Simulation summary

amorphous Al2O3 with 7.2 OH per nm², surface O atom (bonded to H and 2 Al; donating an H bond to O; 3.4 Å below the adsorbate-free surface's top heavy atom) beside intact adsorbed Hf(MeCp)2Me(OMe), coverage 0.45 per nm²
functional: PBEsol ΔSCF on r2SCAN+rVV10 geometries
remark: its lab check passed, but had no case like this; one small patch, and a learned potential made the glass; the surface is metastable, as it has a lower form; a bond of the surface opens
core-level O 1s binding energy (from the vacuum level of the adsorbate-free surface, calibrated to one measured line): 536.79 eV
core-level O 1s binding-energy shift (relative to the substrate's own line): 0.75 eV

ordered In0.25Al0.75As (P-43m, #215), interstitial Fe atom, chemically ordered alloy
functional: r2SCAN meta-GGA
remark: a lower state may be missing
unpaired electrons (charge +2): 4
unpaired electrons (charge +1): 3
unpaired electrons (charge 0): 2
local moment on the Fe atom (charge +2, in its PAW sphere): 3.16 μB
local moment on the Fe atom (charge +1, in its PAW sphere): 2.70 μB
local moment on the Fe atom (charge 0, in its PAW sphere): 2.17 μB

near-interfacial V_O defect with one H atom added, a-La2O3 on a-SiO2, at a depth of 2.4 Å in amorphous La2O3 from interface 1
functional: TASK
remark: one site in one model; the passivant doesn't stay bonded at the defect; an unsure charge correction; its depth differs with its charge; the same calculation in HSE06 missed its lab check
transition level above valence band of amorphous La2O3 (+3/+1): 2.11 eV

clean Cu2O(111) surface, surface O atom (bonded to 3 Cu, and to Si of the adsorbate; level with the adsorbate-free surface's top heavy atom) beside reacted SiHCl3 (split into Cl2HSi (on Cu and O) and Cl (on Cu)), θ = 0.81 nm⁻²
functional: PBEsol ΔSCF on r2SCAN+rVV10 geometries
remark: its lab check passed, but had no case like this; another termination may be more stable; the surface is metastable, as it has a lower form; includes a rearrangement of the slab; other products may be lower
core-level O 1s binding energy (from the vacuum level of the adsorbate-free surface, calibrated to one measured line): 537.47 eV
core-level O 1s binding-energy shift (relative to the substrate's own line): 1.47 eV

Os (P63/mmc, #194), fully relaxed (0001)[1-100] shear deformation
functional: r2SCAN meta-GGA
shortest Os-Os distance (among the unstrained crystal's neighbours, at the highest stress): 2.57 Å
longest Os-Os distance (among the unstrained crystal's neighbours, at the highest stress): 2.92 Å

monoclinic ZrO2, Sc-on-Zr substitution paired with a La-on-Zr substitution, charge -1, spin 1/2, about C1 symmetry, nucleus: Sc with 7 O at 2.03 to 2.66 Å, part of the defect, 2.04 Å from the atom with the most spin
functional: PBEsol on HSE06 geometries
remark: transition-metal guests' couplings missed their lab check; this charge is never the stable one
isotropic ⁴⁵Sc hyperfine coupling a: -7.05 MHz
axial ⁴⁵Sc hyperfine coupling b (A∥ = a + 2b): 0.96 MHz

H:Si(111) surface, reaction GeH3SiH3(g) + H* → GeH3* + SiH4(g) (exchange with a surface group; the molecule's Ge atom gives one of its own H atoms to the leaving group, and takes the surface's) at a surface Si atom, in-plane supercell area of 1.15 nm²
functional: r2SCAN+rVV10
remark: not checked against measurements
activation barrier (from the adsorbed state): 1.46 eV
transition-state energy (relative to the separated reactants): 1.25 eV
reverse barrier (from the adsorbed products): 1.71 eV
overall barrier (largest rise from any state to a later one, desorption included): 1.46 eV

zinc-blende CdTe (F-43m), I on Te's site, charge +1
functional: r2SCAN meta-GGA
remark: such values missed their lab check, which had only other elements
initial-state Cd 3d binding-energy shift from the perfect crystal (mean over 4 atoms 3.1 Å from the defect's centre): 0.47 eV
initial-state Te 3d binding-energy shift from the perfect crystal (mean over 11 atoms 4.7 Å from the defect's centre): 0.30 eV

β-Si3N4(0001) with 6.0 NH2 and 6.0 NH per nm², band of the twist of CH2 bonded to C and Si (mixed with the rock of CH3 bonded to C; one mode per cell) at the reacting site after the step N-H* + Si(nPr)(OMe)3 → N-Si(nPr)(OMe)2* + MeOH, 1.5 nm² cell
functional: DFT (PBEsol)
remark: not checked against measurements; the product may have lower forms; rough, from few k-points
infrared intensity (per cell, summed over both in-plane directions): 15 km/mol

tetragonal PbTiO3, Pd-on-Ti substitution
functional: HSE06 hybrid DFT
remark: this charge state isn't settled
distance from the Pd atom to its nearest neighbour, O (charge +1): 1.89 Å
displacement of the Pd atom from the lattice site (charge +1): 0.43 Å

gas-phase reaction Ta(CH3)3(NH2)Cl + NH3 → Ta(CH3)3(NH2)2 + HCl
functional: r2SCAN-D4//ωB97X-D3(BJ)
remark: the same calculation in ωB97M-V missed its lab check on activation energies; the saddle lies below the separated products; a lower saddle may exist
activation enthalpy at 298 K (from separated reactants, singlet path): 50.0 kJ/mol

monoclinic Ga2O3, Ir-on-Ga substitution, at the Ga site with 6 O neighbors (average distance 2.00 Å), spin moment 1 μB in the +1 charge state and 0 μB in the 0 charge state
functional: HISS
remark: the host also self-traps holes; such values missed their lab check
vertical emission energy if radiative (hole capture at charge 0): 1.96 eV
vertical photoionization energy (hole release from charge +1): 3.69 eV